the transition state of the gas-phase reaction Hf(MeCp)2(CH3)2 + cyclo[OSiH2OSiH2] → Hf(OSiH2OSiH2(cyclo[C(CH3)CHCHCHCH]))(MeCp)(CH3)2 (singlet path; second reactant: a molecular model of a siloxane ring of two Si; surface modeled: silica) was studied in ωB97X-D3(BJ), where its length of the breaking Hf–C bond equals 2.57 Å, its MBO of the breaking Hf–C bond equals 0.65, its length of the breaking Si–O bond equals 1.90 Å, its MBO of the breaking Si–O bond equals 0.57, its incipient Hf–O bond distance equals 2.12 Å and its Mayer bond order of the forming Hf-O bond equals 0.53.